When Cs3Au2I (space group Immm) (-3% uniaxial strain along [001]) is calculated with PET-OMat-S (machine-learned potential), the V/N is 54 A^3/atom.
When Sn₂YN₃ (space group I4/mmm, tetragonal) is calculated with MS0, the calculated band gap Eg is 0.0 eV.
When In3GaAlSb5 (space group R3m) (+1.5% shear strain between [0001] and [1-100]) is calculated with HSE12s+SOC, the E_strained − E_unstrained is 0.559 meV/atom and the tangential stress is 0.365 GPa.
When Pb₃SnF₄Br₄ (space group Cm, monoclinic) (+1.6% uniaxial strain along [010], other dimensions held) is calculated with rVV10, the E_strained − E_unstrained is 1.314 meV/atom and the uniaxial stress (tension positive) is 0.961 GPa.
We ran DFT-PBEsol on Ta2TiSi2C5 (space group P3m1) (-4.5% biaxial strain in the (11-20) plane, other dimensions held) (remark: without LO-TO splitting) and found that its maximum zone-center phonon frequency (no LO-TO splitting) is 870 cm-1.
We ran PET-OMat-S (machine-learned potential) on Ga₇N₂P₂As₃ (space group R3m, rhombohedral) (+0.75% biaxial strain in the (0001) plane) and found that its lowest zone-centre optic mode frequency (negative when imaginary) is 36.61 cm-1.
We ran BEEF-vdW on Sr2PtP (space group Amm2) and found that its V/N is 27 A^3/atom.
We ran SevenNet-l3i5 (machine-learned potential) on AlGaSe3 (space group Cc) and found that its bulk modulus B is 23 GPa.
When Pd₂YMg (space group Fm-3m, cubic) is calculated with DFT-PBEsol, the bulk modulus B is 100 GPa.
When ZrZnF₆ (space group R-3, rhombohedral) (+0.8% uniaxial strain along [0001]) is calculated with HSE06+BSE, the binding energy Eb of the lowest-energy direct exciton is 2.643 eV, the energy of the lowest optically active exciton is 6.572 eV and the real part of the complex refractive index at 589 nm with excitonic effects is 1.532.
When Mn₃Ta₂Ti (space group P4/mmm, tetragonal) is calculated with optB88-vdW (remark: doubtful: it includes the strain energy of another functional's geometry), the formation energy per atom is -0.3 eV per atom.
We ran PET-OMat-S+D3(BJ) (machine-learned potential) on AlHg₂AgSe₃S (space group Cm, monoclinic) and found that its formation energy per atom is -0.4 eV per atom.